Calculated properties

1. MgO in P63mc, on the lattice of ZnO: mTASK theoretical minimum direct band gap 6.464 eV; vs measured: unstrained MgO (Fm-3m): band gap 7.6 eV
2. TiMo$_2$ in Cmcm: DFT (PBEsol) bulk elastic modulus 212 GPa
3. La$_2$RuSe in R$\bar{3}$m: r2SCAN meta-GGA average volume per atom 27.7 Å^3/atom
4. La$_4$CuAu$_2$Ge in Pmm2: TM DOS within ~0.4 eV of E$_F$ 0.976 states/eV per atom